Formula, Space group, Case, Functional, Remark, Result
In2GaAl3N6, "P31m, No. 157", -, HSE06, -, computed band gap 2.72 eV
MgRh5, "P-62m, No. 189", (0001) plane strained biaxially by -1%, HSE06, -, "density of states within about 0.2 eV of the Fermi level 0.590 states/eV per atom; energy relative to the unstrained cell 3.994 meV/atom; mean in-plane stress, positive in tension -4.688 GPa"
WAg2Cu, Pmmm, -, HSE06, -, density of states within about 0.2 eV of the Fermi level 0.384 states/eV per atom; mean Fermi velocity 5.664 10⁵ m/s
ZrPtSe2Te2, P3m1, "+1.5% uniaxial strain along [11-20], other dimensions held", r2SCAN+D3(BJ), -, mean distance to the nearest neighbour 2.678 Å; shortest distance from Se to its first shell of neighbours 2.573 Å; longest distance from Se to its first shell of neighbours 2.702 Å
HfScB4, "P6/mmm, No. 191", superlattice with a 1 + 1 repeat, r2SCAN, -, volume 10.0 Å³/atom
AlB2PAs2, "Imm2, No. 44", "uniaxial ε_[010] = +2%, ε⊥ = 0", HSE06, -, computed smallest direct gap 1.981 eV
B2PAs, "P-4m2, No. 115", at a pressure of 12 GPa, DD-RSH-CAM, -, computed band gap 1.70 eV
CdPt5P, "P4/mmm, No. 123", in the MgPt5P lattice, r2SCAN, -, density of states within about 0.2 eV of the Fermi level 0.407 states/eV per atom
Ba3SrN4Cl2, P1, -, PBEsol, -, lowest optical phonon at the zone centre (negative if imaginary) 68.71 cm⁻¹
CaTl2Cl4, "C2/m, No. 12", -, r2SCAN, -, lowest optical phonon at the zone centre (negative if imaginary) 24.69 cm⁻¹; mean electronic relative permittivity 3.436; long-wavelength refractive index (mean over directions) 1.854
Cd3HgSSeTe2, "Amm2, No. 38", -, PET-OMAD-S (machine-learned potential), -, shear modulus (Hill average) 13.44 GPa; Young's modulus (Hill average) 36.77 GPa; highest zone-centre vibration of the computed cell 247.0 cm⁻¹; energy of mixing from Hg4SSeTe2 and Cd4SSeTe2 in the Amm2 structure 5.891 meV/atom; Poisson's ratio (Hill average) 0.368; longitudinal speed of sound in a polycrystal 3.224 km/s
Sr4NiPtZn2N2, I4/mmm, -, PET-OMat-S (machine-learned potential), -, bulk modulus 58 GPa
CsSbTe2, "R3m, No. 160", -, PBEsol, -, elastic constant C33 51.34 GPa; elastic constant C44 17.51 GPa; Poisson's ratio (Hill average) 0.279; longitudinal speed of sound in a polycrystal 2.914 km/s; transverse speed of sound in a polycrystal 1.614 km/s; elastic Debye temperature 158.9 K
CrCo2GaC, "P4/mmm, No. 123", -, r2SCAN, -, computed band gap 0.00 eV
LiCd2GaS4, I-42m, -1.5% biaxial strain in the (001) plane, HSE06, -, "computed smallest direct gap 3.035 eV; energy relative to the unstrained cell 1.625 meV/atom; mean in-plane stress, positive in tension -0.772 GPa"
Dy2ScInO, "P4/mmm, No. 123", -, PBEsol, doubtful, energy of formation -1.53 eV/atom
CuAl2-type Ta2Ni, -, -, AM05, -, lowest optical phonon at the zone centre (negative if imaginary) 91.27 cm⁻¹
In2TeSe, P4mm, -, HSE06, -, elastic constant C13 23.43 GPa; elastic constant C33 35.51 GPa; elastic constant C44 9.13 GPa; Poisson's ratio (Hill average) 0.309; longitudinal speed of sound in a polycrystal 3.089 km/s; transverse speed of sound in a polycrystal 1.625 km/s
LaScNi2Al2, "P-3m1, No. 164", -, HSE06, without LO-TO splitting, top optical phonon 326 cm-1
paramontroseite VO2, -, (001) plane strained biaxially by +2%, LDA, -, net moment 0.33 μB/atom
ZnSnF6, "R-3, No. 148", (0001) plane strained biaxially by +1.5%, r2SCAN, -, "energy relative to the unstrained cell 0.485 meV/atom; mean in-plane stress, positive in tension 0.375 GPa"
GaIn3P3Sb, "Cm, No. 8", -, r2SCAN, -, computed band gap 0.00 eV
Mg2Zn3Te5, I-4m2, +0.75% uniaxial strain along [110], MACE-MPA-0 (machine-learned potential), -, "energy relative to the unstrained cell 0.150 meV/atom; uniaxial stress, positive in tension 0.204 GPa"
CrP2, "P-6m2, No. 187", -, WC, -, energy of formation -0.43 eV/atom